Calculated properties

crystal  space group  theory  remark  alloy formation enthalpy from the I-4m2 parent compounds CaRhFeP2 and CaRhFeAs2 [meV atom⁻¹]
CaRhFeAsP  C2  HSE06  doubtful: it includes the strain energy of another functional's geometry  0.179